DFT results

Within DD-r2SCAN, Sn on Hf's site in monoclinic HfO2 [P21/c] (net spin 1 μB at charge +1 and 0 μB at charge 0) is found to have a ΔQ in the one-dimensional configuration coordinate diagram (+1/0) of 3.31 amu^½ Å and a largest atomic displacement between the +1 and 0 charge states of 0.17 angstrom. Within DD-r2SCAN, interstitial Os in diamond cubic Si [Fd-3m] (net spin 1 μB at charge +1 and 2 μB at charge 0) is found to have a ΔQ in the one-dimensional configuration coordinate diagram (+1/0) of 0.58 amu^½ Å and a largest atomic displacement between the +1 and 0 charge states of 0.03 angstrom. Within HSE06, the (As_{Si} + V_{O}) complex in alpha-quartz SiO2 [P3221, trigonal] (net spin 1 μB at charge 0 and 0 μB at charge -1) is found to have a ΔQ in the one-dimensional configuration coordinate diagram (0/-1) of 4.39 amu^½ Å and a largest atomic displacement between the 0 and -1 charge states of 0.41 angstrom. Within DD-r2SCAN, Ir_{i} in 4H-SiC (net spin 0 μB at charge +3 and 1 μB at charge +2) (remark: one charge is never the lowest (negative U)) is found to have a ΔQ in the one-dimensional configuration coordinate diagram (+3/+2) of 1.28 amu^½ Å and a largest atomic displacement between the +3 and +2 charge states of 0.12 angstrom. Within HSE06, Re on Si's site in beta-Si3N4 [P63/m] (net spin 0 μB at charge -1 and 1 μB at charge -2, in a metastable form at charge -1) (remark: one charge is never the lowest (negative U)) is found to have a ΔQ in the one-dimensional configuration coordinate diagram (-1/-2) of 2.28 amu^½ Å and a largest atomic displacement between the -1 and -2 charge states of 0.15 angstrom. Mn on La's site in hexagonal La2O3 [P-3m1] (net spin 2 μB at charge +4 and 1 μB at charge +3) was studied in r2SCAN (remark: the spin is unsure; may be a broken-symmetry spin state; one charge would lose its carrier to a band), where its ΔQ in the one-dimensional configuration coordinate diagram (+4/+3) equals 3.38 amu^½ Å and its largest atomic displacement between the +4 and +3 charge states equals 0.28 angstrom. V_{Si} in zinc-blende Si0.5Ge0.5 (an ordered alloy, net spin 2 μB at charge -2 and 1 μB at charge -3) was studied in DD-r2SCAN (remark: the spin is unsure), where its ΔQ in the one-dimensional configuration coordinate diagram (-2/-3) equals 2.34 amu^½ Å and its largest atomic displacement between the -2 and -3 charge states equals 0.12 angstrom. Within HISS, H_{i} in ordered Hf0.5Zr0.5O2 [Pc, monoclinic] (net spin 0 μB at charge +1 and 1 μB at charge 0) (remark: one charge is never the lowest (negative U)) is found to have a ΔQ in the one-dimensional configuration coordinate diagram (+1/0) of 1.84 amu^½ Å and a largest atomic displacement between the +1 and 0 charge states of 0.38 angstrom. Rh_{i} in sapphire (Al2O3) (net spin 0 μB at charge -1 and 1 μB at charge -2) was studied in HSE06 (remark: the same atoms are lower as another defect), where its ΔQ in the one-dimensional configuration coordinate diagram (-1/-2) equals 3.65 amu^½ Å and its largest atomic displacement between the -1 and -2 charge states equals 0.26 angstrom. Within HISS, a vacancy of O in InGaZnO4 [P2/m] (with its cations ordered, on the O site with 3 In + 1 Zn neighbours at a mean 2.12 Å, net spin 1 μB at charge +1 and 0 μB at charge 0, in a metastable form at charge 0) (remark: one charge is never the lowest (negative U)) is found to have a ΔQ in the one-dimensional configuration coordinate diagram (+1/0) of 6.01 amu^½ Å and a largest atomic displacement between the +1 and 0 charge states of 0.61 angstrom. Ge_{N} in wurtzite AlN (net spin 0 μB at charge +5 and 1 μB at charge +4) was studied in HSE06 (remark: one charge is never the lowest (negative U); an unsure charge correction), where its ΔQ in the one-dimensional configuration coordinate diagram (+5/+4) equals 8.53 amu^½ Å and its largest atomic displacement between the +5 and +4 charge states equals 0.83 angstrom.